With B2GP-PLYP-D3(BJ)//ωB97X-D3(BJ), we obtain for the gas-phase dissociation Si(SiMe3)F3 → SiF3 + SiMe3 (remark: not checked against measurements) a bond dissociation energy (BDE) at 0 K of 3.70 eV.

Calculations on an O atom (in a molecule with no bond to the surface; bonded to C; accepting 2 H bonds from O) of intact adsorbed HCOOH on (101) surface of α-cristobalite SiO2 with a single-silanol density of 4.9 nm⁻² (coverage 0.61 per nm²) with HSE06 ΔSCF on r²SCAN+rVV10 geometries (remark: not checked against measurements) yield an O 1s binding energy shift relative to O bonded to C in gas-phase HCOOH of -0.17 eV.